Calculated properties

Al4AsSb3 (#121), +2.4% biaxial strain in the (001) plane, other dimensions held; SCAN; harmonic average of the effective mass of holes over crystal directions 0.179 m_e; energy relative to the unstrained structure 12.80 meV atom⁻¹; mean in-plane stress σ∥ (positive = tensile) 2.976 GPa
beta-cristobalite SiO2 (#227), +3.6% uniaxial strain along [001]; GGA-PBE (remark: doubtful); harmonic average of the effective mass of holes over crystal directions 1.380 m_e